First-principles data

HSE06 run on Na3LiNpO5 in No. 8 (remark: doubtful: it includes the strain energy of another functional's geometry) finished: energy of mixing from Na4NpO5 and Li4NpO5 in the I4/m structure = 9.051 meV/atom
HSE06 run on Na2Li2NpO5 in No. 8 (remark: doubtful: it includes the strain energy of another functional's geometry) finished: energy of mixing from Na4NpO5 and Li4NpO5 in the I4/m structure = 26.39 meV/atom